## EtCp/Co(0001), in-plane cell area 0.85 nm²
r²SCAN+rVV10//rev-vdW-DF2 results
remark: not checked against measurements; its magnetic state may differ from rev-vdW-DF2's
mean formation energy per adsorbate at 2.4 per nm², against CH₄(g) and H₂(g): 6.44 eV
mean formation energy per adsorbate at 3.5 per nm², against CH₄(g) and H₂(g): 6.87 eV
mean formation energy per adsorbate at 4.7 per nm², against CH₄(g) and H₂(g): 7.41 eV

## Cu/Cu(111), in-plane cell area 0.9 nm²
RPBE//rev-vdW-DF2 results
remark: not checked against measurements; lies above a mixture of thinner and denser layers in rev-vdW-DF2
integral formation energy per adsorbate at 20.0 nm⁻², Cu(s) reference: 0.23 eV